Computed values

r2SCAN run on CuNb₃O₈ [No. 14] finished: effective mass of electrons = 5.20 m0
r²SCAN+rVV10 run on CsRbPbCl4 [I4mm] finished: effective mass of electrons = 0.43 m0
r2SCAN run on Sc₂RhAl [No. 216] finished: effective mass of electrons = 1.60 m0
r2SCAN run on CaAl₂As₂ [No. 166] finished: effective mass of electrons = 0.35 m0
r²SCAN+rVV10 run on Rb₂PbSnBi₂ [No. 156] finished: effective mass of electrons = 0.35 m0
r²SCAN+U run on Y₄NiMn₃O₁₂ [No. 2] finished: effective mass of electrons = 1.20 m0
r2SCAN run on RbMnAsO [No. 26] finished: effective mass of electrons = 0.55 m0
r2SCAN run on K₂SbF₅ (potassium pentafluoroantimonate(III)) [No. 14] finished: effective mass of electrons = 1.70 m0
r²SCAN+rVV10 run on C₁₅H₁₄N₄O₄ [No. 2] finished: effective mass of electrons = 9.20 m0
r²SCAN+rVV10 run on BaBiAlSe₄ [No. 11] finished: effective mass of electrons = 0.77 m0
r²SCAN+rVV10 run on C6H10MnN8O [P-1] finished: effective mass of electrons = 4.20 m0
r²SCAN+U+rVV10 run on MgMnBr₆ [No. 162] finished: effective mass of electrons = 2.60 m0
r²SCAN+rVV10 run on Rb₂NbI₅Br [No. 107] finished: effective mass of electrons = 1.10 m0
r2SCAN run on Ba₂TbTaO₆ [No. 225] finished: effective mass of electrons = 0.64 m0
r²SCAN+rVV10 run on LiCa₂BiSe₄ [No. 10] finished: effective mass of electrons = 0.31 m0
r2SCAN run on YSc3(BO3)4 [R32] finished: effective mass of electrons = 7.40 m0